Calculated properties

ruthenium (space group P6$_{3}$/mmc), [$\bar{1}$2$\bar{1}$0]-oriented step edge, as found on vicinal surfaces inclined toward (0001), on the (10$\bar{1}$1) face, 10-fold coordinated Ru atom (cutoff 3.15 Å) on the unreconstructed (30$\bar{3}$4) vicinal surface, monolayer-high steps, 15.6 Å wide terraces with closely spaced top two planes, PBEsol minimum-energy edge termination with 7-fold coordinated Ru as its least coordinated atom by DFT-PBEsol → displacement Δz from the ideal bulk site along the outward normal of the vicinal surface 0.02 Å, average relative bond-length change Δd/d$_{bulk}$ -0.7 %, centre of the occupied d band (ε$_{d}$ − E$_{F}$) -2.95 eV
wurtzite GaN with Zn on 16.7% of the cation sites and Nb on 8.33% of the cation sites, stress-free, one quasi-random Ga36Zn8Nb4N48 cell by hybrid DFT (HSE06) (remark: not checked against measurements) → open-circuit longitudinal sound velocity along the c axis 7.55 km/s
gas-phase reaction TeHBr → TeH + Br by a collision-limit estimate on PBE0-D3(BJ) (remark: not checked against measurements; spin-orbit coupling is treated only roughly) → maximum possible log10 k∞ at 200 °C, k∞ in s⁻¹ -7.5, maximum possible log10 k∞ at 300 °C, k∞ in s⁻¹ -3.6, maximum possible log10 k∞ at 400 °C, k∞ in s⁻¹ -0.8
amorphous InGaZnO4 of low density (5.53 g/cm³), Ga atom (bonded to 4 O; 2.41 Å from the defect) at interstitial H (charge -1; as a hydroxyl; nearest metals Ga at 2.4 Å, In at 2.6 Å, In at 2.7 Å, Ga at 2.7 Å and Ga at 2.9 Å) by DFT (r2SCAN) (remark: not checked against measurements; a learned potential made the glass; metals trap two of the electrons, and in HSE06 such forms are almost never as stable as charge +1; without the cell's charged background, about 0.2 eV higher per unit of positive charge; with the core hole its sign may differ) → Ga 1s binding energy shift without final-state effects, relative to the Ga average in the defect-free film -0.21 eV, initial-state Ga 1s core-level shift (CLS) from the same atom's binding energy in the pristine structure -0.06 eV
reactant complex of the gas-phase abstraction Al(CH3CH(CH3)O)(CH3)2 + OH → Al(CH3CH(CH3)O)(CH2)(CH3) + H2O, 2S+1 = 2 by ωB97X-D3(BJ) → molar entropy at 298 K and 1 bar referenced to the isolated reactants -142.5 J/(mol K), aluminum–oxygen interatomic distance for the additional bond joining the reactants 1.72 Å, Mayer bond index of the additional Al–O bond joining the two reactants 1.17, sum of Hirshfeld charges on the atoms of the first reactant 0.26 e, integrated spin density on the atoms of reactant 1 0.98
gas-phase reaction Cu(dmap)2 → Cu(CH3N(CH2)CH2CH(CH3)O) + Hdmap, Hdmap: 1-dimethylamino-2-propanol, dmap: 1-dimethylamino-2-propoxide by ωB97M-V//PBE0-D3(BJ) (remark: not checked against measurements) → enthalpy of reaction at 298 K 242.6 kJ/mol
bare Mo(110), reaction Mo(NtBu)2(NMe2)2 → Mo(NtBu)2(NMe2)* + NMe2* (Mo(NtBu)2(NMe2)2 = bis(tert-butylimido)bis(dimethylamido)molybdenum) at a full inhibitor layer of pyridine (bound by pyridine → C5H4N* + ½ H2; 4.6 per nm²), 1.54 nm² cell, gas at 10 Pa by transition-state theory on rev-vdW-DF2//r2SCAN+rVV10 (remark: not checked against measurements; from a constrained structure, not a true saddle; with estimated vibrations) → Arrhenius activation energy of the surface reaction starting from the adsorbed state at 250 °C 4.39 eV, log10 of the rate constant from the adsorbed state in s⁻¹ at 250 °C -33.8, log10 of the reaction probability per impingement at T = 250 °C -48.3
monoclinic (P21/c) ZrO2 with La on 6.25% of the cation sites and compensating vacancies on 1.56% of the O sites, clamped to the polar phase's (111) plane at 0% biaxial strain, in its own lowest orientation, one quasi-random Zr30La2O63 cell by DFT (LDA) (remark: not checked against measurements) → calculated bandgap energy (counting any defect levels) 3.36 eV
reaction C$_{2}$H$_{2}$* + O* → CHC* + OH* on the Ni(111) surface by r2SCAN+rVV10//rev-vdW-DF2 (remark: the same calculation in rev-vdW-DF2 missed its lab check) → transition-state energy relative to the separately adsorbed reactants 1.49 eV
a free-standing (010) film of 6 cation layers cut from polar orthorhombic (Pca21) Hf0.5Zr0.5O2, polar axis c, Hf and Zr in alternate planes, with 2 × (O added as a peroxide) on each face per 27 Å² cell by HSE06 on r2SCAN+rVV10 geometries (remark: not checked against measurements; the k-mesh can miss a band edge) → bulk-referenced electron affinity (average of the two surfaces) 4.62 eV
gaseous SnBr3, name: tin tribromide by binary-encounter-Bethe (BEB) theory on Hartree-Fock orbitals with an ωB97M-V threshold (remark: not checked against measurements) → maximum total electron-impact ionization cross section 15.2 Å², electron ionization (EI) cross-section peak energy 60 eV
α-Ga2O3 (space group R-3c), Mg on Ga's site by DD-RSH-CAM (remark: the carriers may be the host's own; a charge may not be stable; this method missed its lab check) → maximum stable charge state, q$_{max}$ 1 e
diamond cubic silicon (space group Fd$\bar{3}$m), N interstitial (N$_{\mathrm{i}}$), total magnetic moment 1 μB for q = 0 and 0 μB for q = -1, metastable configuration at q = 0 by DFT (r2SCAN) (remark: from an extrapolated curve; such barriers missed their lab check, and real ones can be far lower) → classical activation energy for hole capture at charge -1, from the CC diagram 0.03 eV
perovskite CaTiO3 with 1 Ca for Ti and 1 O vacancy in 8 formula units, lowest arrangement found, stress-free, space group P1, pseudocubic axes a ≤ b ≤ c by PBEsol on r2SCAN+rVV10 geometries (remark: not checked against measurements) → average Born effective charge of O along the a axis -2.83 e, bb component of the Born effective charge tensor averaged over O sites -2.71 e, mean cc component of the Born effective charge tensor of O -2.80 e
reaction Ta(cyclo[CCHCHCHCH])(Cp)* → Ta(Cp)* + cyclo[CCHCHCHCH]* on Si-terminated TaSi2(10-12) by r2SCAN+rVV10//rev-vdW-DF2 (remark: the same calculation in rev-vdW-DF2 missed its lab check) → activation energy from the adsorbed reactant 1.03 eV
HfO$_{2}$ (polar orthorhombic Pca2₁) doped with Mg on 3.12% of the cation sublattice and charge-balanced by vacancies on 1.56% of O sites, coherent with the (111) plane of the polar phase at -3% biaxial strain, in its own most stable orientation, one SQS supercell (Hf$_{31}$MgO$_{63}$) by r2SCAN+rVV10 (remark: not checked against measurements) → energy difference from the polar Pca2_1 film, E − E$_{film}$(Pca2_1) 0.0 meV per formula unit